Formula; Symmetry; Case; Theory; Remark; Result
Ba2MgIrO6; Fm-3m; -; PBEsol; -; largest local spin magnetic moment μ_spin 1.154 μB
SnGaV6; Pm-3; no spin; PBE; doubtful: it includes the strain energy of another functional's geometry; energy difference E − E_FM (reference initialized as FM) 4.54 meV per V atom
GeF2; P2_12_12_1; +4.5% uniaxial strain along [001]; LDA; -; hole effective mass (harmonic mean over directions) 2.346 m_e
SnSi2; P3m1; -3.6% biaxial strain in the (0001) plane; PBE; -; cell volume per atom 23.8 Å3/atom
CuGeO2; P4/nmm; at 7.5 GPa; r²SCAN; -; D(E) averaged from about 0.2 eV below to about 0.2 eV above E_F 0.287 states/eV per atom
Ru2V2SrO9; Cmc2_1; -; r²SCAN; -; magnetic moment 0.14 μ_B/atom
BaSrF2Cl2; Imma; +0.5% uniaxial strain along [010]; r2SCAN+D4; -; calculated minimum vertical band gap 6.227 eV
ordered Ge0.5Si2.5N4; R-3m; -; MACE-MPA-0 (machine-learned potential); -; cell volume per atom 8.7 Å3/atom
Sr2MnWO6; Fm-3m; on the lattice of Sr2CuWO6; HSEsol; -; magnetic moment 0.50 μ_B/atom
baddeleyite-type TaNO; -; -3.6% uniaxial strain along [001], other dimensions held; r²SCAN; -; "E_strained − E_unstrained 23.05 meV atom⁻¹; σ (uniaxial, tension positive) -18.41 GPa"
VTiO3; R-3; +1% biaxial strain in the (11-20) plane; WC; -; magnetic moment 0.00 μ_B/atom
Si2GeO6; C222; +2% biaxial strain in the (001) plane; PBE; -; CBM effective mass 0.54 m_e
GeTaVS6; -; sheet; WC; -; calculated minimum vertical band gap 0.371 eV
BiSbO4; P-4m2; -; TPSS; -; D(E) averaged from about 0.2 eV below to about 0.2 eV above E_F 0.231 states/eV per atom
Ni6PtFe; P4/mmm; +1.5% uniaxial strain along [001]; PBE; -; cell volume per atom 11.7 Å3/atom
γ-Ge3N4; -; -; PBE; doubtful: it includes the strain energy of another functional's geometry; energy difference ΔE with respect to the P63/m phase 88.48 meV atom⁻¹